Simulation summary

crystal & space group & system & method & remark & result \\
\hline
cubic CoAl & Pm-3m & interstitial phosphorus (P$_{i}$) diffusion, at the energy maximum along the 3D migration pathway, 2 Co and 3 Al around P, host Al pushed off regular sites & r2SCAN & run without spin, though r2SCAN would give the crystal moments & lower vibrational energy ħω of P perpendicular to the migration path (host atoms fixed) 61 meV; energy ħω of the higher of the two P modes transverse to the diffusion path (frozen lattice) 66 meV \\
cubic Co & Fm-3m & phosphorus interstitial (P$_{i}$), ferromagnetic, other low-energy site, P coordinated by 6 Co, host Co relaxed off lattice sites, 1.32 Å from the nearest ideal Co site & RPBE & - & lowest of the three local vibrational mode energies of P (host atoms fixed) 48 meV; intermediate ħω of the three localized P modes in a rigid host lattice 48 meV; highest vibrational mode energy ħω of P (host atoms fixed) 51 meV \\
Ru2Al3 & I4/mmm & P migration by the interstitial mechanism, at the highest saddle for diffusion in three dimensions, P next to 2 Al and 4 Ru, host Al displaced off the lattice sites & r2SCAN & - & lower vibrational energy ħω of P perpendicular to the migration path (host atoms fixed) 55 meV; energy ħω of the higher of the two P modes transverse to the diffusion path (frozen lattice) 71 meV \\